Computed values

BaMgZn3 (space group No. 131) by r2SCAN meta-GGA → ħω_p 4.45 eV, rms Fermi velocity ⟨v_F²⟩^(1/2) 5.51 ×10⁵ m/s, λ × ρ_0 15.2 ×10⁻¹⁶ Ω m², minimum unscreened plasma frequency 4.29 eV, maximum Drude plasma frequency 4.52 eV, ρλ along the most favorable axis 14.1 ×10⁻¹⁶ Ω m²
RhPd7Cu4 (space group No. 2) by r2SCAN meta-GGA → ħω_p 4.14 eV, rms Fermi velocity ⟨v_F²⟩^(1/2) 3.14 ×10⁵ m/s, λ × ρ_0 11.0 ×10⁻¹⁶ Ω m², minimum unscreened plasma frequency 3.50 eV, maximum Drude plasma frequency 4.76 eV, ρλ along the most favorable axis 8.59 ×10⁻¹⁶ Ω m²
ordered Sr0.5Ca0.5Cu (space group No. 160) by r2SCAN+rVV10 → ħω_p 4.26 eV, rms Fermi velocity ⟨v_F²⟩^(1/2) 6.09 ×10⁵ m/s, λ × ρ_0 17.6 ×10⁻¹⁶ Ω m², minimum unscreened plasma frequency 4.17 eV, maximum Drude plasma frequency 4.30 eV, ρλ along the most favorable axis 17.0 ×10⁻¹⁶ Ω m²
Sc2NiSe (space group Cmcm) by r2SCAN meta-GGA → ħω_p 2.85 eV, rms Fermi velocity ⟨v_F²⟩^(1/2) 2.75 ×10⁵ m/s, λ × ρ_0 18.1 ×10⁻¹⁶ Ω m², minimum unscreened plasma frequency 1.40 eV, maximum Drude plasma frequency 3.66 eV, ρλ along the most favorable axis 11.2 ×10⁻¹⁶ Ω m²
Hf2Rh5AlB2 (space group No. 127) by r2SCAN meta-GGA → ħω_p 4.00 eV, rms Fermi velocity ⟨v_F²⟩^(1/2) 4.47 ×10⁵ m/s, λ × ρ_0 15.4 ×10⁻¹⁶ Ω m², minimum unscreened plasma frequency 1.92 eV, maximum Drude plasma frequency 6.38 eV, ρλ along the most favorable axis 6.56 ×10⁻¹⁶ Ω m²
Mg2Pt3Sn2 (space group No. 160) by r2SCAN meta-GGA → ħω_p 5.24 eV, rms Fermi velocity ⟨v_F²⟩^(1/2) 7.31 ×10⁵ m/s, λ × ρ_0 14.4 ×10⁻¹⁶ Ω m², minimum unscreened plasma frequency 4.69 eV, maximum Drude plasma frequency 5.50 eV, ρλ along the most favorable axis 13.7 ×10⁻¹⁶ Ω m²
CsMg4Pb2 (space group R-3m) by r2SCAN meta-GGA → ħω_p 2.69 eV, rms Fermi velocity ⟨v_F²⟩^(1/2) 5.35 ×10⁵ m/s, λ × ρ_0 39.7 ×10⁻¹⁶ Ω m², minimum unscreened plasma frequency 0.70 eV, maximum Drude plasma frequency 3.26 eV, ρλ along the most favorable axis 27.5 ×10⁻¹⁶ Ω m²
Sn3Se4 (space group No. 12) by r2SCAN+rVV10 → ħω_p 2.91 eV, rms Fermi velocity ⟨v_F²⟩^(1/2) 4.98 ×10⁵ m/s, λ × ρ_0 30.7 ×10⁻¹⁶ Ω m², minimum unscreened plasma frequency 2.51 eV, maximum Drude plasma frequency 3.30 eV, ρλ along the most favorable axis 25.8 ×10⁻¹⁶ Ω m²
Zr2CoPt3Si4 (space group No. 115) by r2SCAN meta-GGA → ħω_p 2.22 eV, rms Fermi velocity ⟨v_F²⟩^(1/2) 4.57 ×10⁵ m/s, λ × ρ_0 47.9 ×10⁻¹⁶ Ω m², minimum unscreened plasma frequency 1.46 eV, maximum Drude plasma frequency 2.51 eV, ρλ along the most favorable axis 37.1 ×10⁻¹⁶ Ω m²
Pd6Pt2Ge (space group No. 2) by r2SCAN meta-GGA → ħω_p 3.77 eV, rms Fermi velocity ⟨v_F²⟩^(1/2) 2.60 ×10⁵ m/s, λ × ρ_0 10.6 ×10⁻¹⁶ Ω m², minimum unscreened plasma frequency 3.30 eV, maximum Drude plasma frequency 4.28 eV, ρλ along the most favorable axis 8.58 ×10⁻¹⁶ Ω m²
Ca2Ir (space group No. 140) by r2SCAN meta-GGA → ħω_p 4.19 eV, rms Fermi velocity ⟨v_F²⟩^(1/2) 5.64 ×10⁵ m/s, λ × ρ_0 17.0 ×10⁻¹⁶ Ω m², minimum unscreened plasma frequency 3.51 eV, maximum Drude plasma frequency 5.29 eV, ρλ along the most favorable axis 12.1 ×10⁻¹⁶ Ω m²
Y6Sb2As3Te (space group No. 12) by r2SCAN+rVV10 → ħω_p 3.13 eV, rms Fermi velocity ⟨v_F²⟩^(1/2) 7.36 ×10⁵ m/s, λ × ρ_0 37.4 ×10⁻¹⁶ Ω m², minimum unscreened plasma frequency 2.95 eV, maximum Drude plasma frequency 3.27 eV, ρλ along the most favorable axis 34.0 ×10⁻¹⁶ Ω m²
L21 Rh2FeSn by r2SCAN meta-GGA → ħω_p 1.20 eV, rms Fermi velocity ⟨v_F²⟩^(1/2) 1.37 ×10⁵ m/s, λ × ρ_0 53.2 ×10⁻¹⁶ Ω m²
ZnCo4Se8 (space group F-43m) by r2SCAN meta-GGA → ħω_p 2.26 eV, rms Fermi velocity ⟨v_F²⟩^(1/2) 2.36 ×10⁵ m/s, λ × ρ_0 24.1 ×10⁻¹⁶ Ω m²
Ag2Au8Al (space group No. 12) by r2SCAN meta-GGA → ħω_p 6.98 eV, rms Fermi velocity ⟨v_F²⟩^(1/2) 11.1 ×10⁵ m/s, λ × ρ_0 11.7 ×10⁻¹⁶ Ω m², minimum unscreened plasma frequency 6.38 eV, maximum Drude plasma frequency 7.34 eV, ρλ along the most favorable axis 10.7 ×10⁻¹⁶ Ω m²
La6Ir3Ge (space group No. 11) by r2SCAN meta-GGA → ħω_p 1.66 eV, rms Fermi velocity ⟨v_F²⟩^(1/2) 2.21 ×10⁵ m/s, λ × ρ_0 42.6 ×10⁻¹⁶ Ω m², minimum unscreened plasma frequency 1.37 eV, maximum Drude plasma frequency 1.80 eV, ρλ along the most favorable axis 36.7 ×10⁻¹⁶ Ω m²